First-principles data

formula; space group; method; result
InPdTi4; P4/mmm; r²SCAN; "interband ε2 at 0.5 eV 36; interband ε2 at 0.75 eV 31; interband ε2 at 1 eV 36; interband ε2 at 1.25 eV 32; interband ε2 at 1.5 eV 31; interband ε2 at 2 eV 28"
TlCu2Gd2; Cmmm; r²SCAN; net magnetic moment μ 3.03 μB per atom
WV6Ti; Amm2; r²SCAN; "number of electrons in occupied 3d states per Ti atom 3.0; titanium 3d band centre (filled states only, Fermi level at zero) -1.62 eV; number of electrons in occupied 3d states per V atom 3.9; vanadium 3d band centre (filled states only, Fermi level at zero) -1.51 eV; number of electrons in occupied 5d states per W atom 5.2; tungsten 5d band centre (filled states only, Fermi level at zero) -2.07 eV"
zirconium monosilicide; Pnma; r²SCAN; "shortest Si–Si distance 2.45 angstrom; nearest-neighbour bond length d(Zr–Si) 2.74 angstrom"
InZn2Sc6; Immm; r²SCAN; "interband ε2 at 0.5 eV 58; interband ε2 at 0.75 eV 50; interband ε2 at 1 eV 38; interband ε2 at 1.25 eV 35; interband ε2 at 1.5 eV 23; interband ε2 at 2 eV 12"
Al7InBa2; P-4m2; r²SCAN; "G-modulus 35.7 GPa; Young's modulus of elasticity 87.3 GPa; transverse contraction ratio 0.22; density 3.93 g/cm^3; hydrostatic bulk modulus 52.1 GPa; universal anisotropic index 0.06"
Sr3Ni2Sn3; C2/m; r²SCAN; "mean Bader charge on strontium atoms 1.34 e; mean Bader charge on nickel atoms -0.66 e; mean Bader charge on tin atoms -0.90 e"
NiRu3Ga4; Pmmm; r²SCAN; ρλ product along the least favorable axis 16.1 ×10⁻¹⁶ Ω m²